formula  symmetry  system  functional  remark  result
Li2MgSi  P-43m, cubic  magnesium self-interstitial, under the most favorable growth conditions for the defect  r2SCAN with HSE06 band edges  further charges may be stable  formation energy (E_F = E_g/2) 2.51 eV
AgLa5Zn4(105) slab  P4/mmm, tetragonal  outermost layer AgLa5Zn4, subsurface AgLa5Zn4  r2SCAN meta-GGA  -  outward shift δz of outer La atoms with respect to mid-slab -0.06 Å; outward shift δz of outer Zn atoms with respect to mid-slab -0.12 Å; outward shift δz of outer Ag atoms with respect to mid-slab -0.18 Å
terbium(III) phosphate (TbPO4)  I4_1/amd, tetragonal  carbon dopant on an oxygen site  r2SCAN with HSE06 band edges  further charges may be stable  PL FWHM (300 K, hole capture, initial charge -1) 0.73 eV
Zn0.867Pb0.133S  F-43m, cubic  randomly substituted solid solution  r2SCAN meta-GGA  -  formation energy per atom -0.86 eV per atom